First-principles data

alpha-MoSi$_2$(001) surface (space group I4/mmm, #139), 15.7 Å slab by DFT-PBE => work function 4.5 eV [lab value: MoSi2 (I4/mmm): work function 4.73 eV]
CrNb$_2$CN$_2$(010) surface (space group Imm2, #44), 8.6 Å slab by DFT-r2SCAN => work function 3.4 eV
ordered Hf$_{0.5}$Zr$_{0.5}$N(11$\bar{2}$0) surface (space group P$\bar{6}$m2, #187), 6.3 Å slab by DFT-PBEsol => work function 3.9 eV
Sn$_2$Ge$_2$H, free-standing 2D crystal by DFT-PBEsol => work function 4.5 eV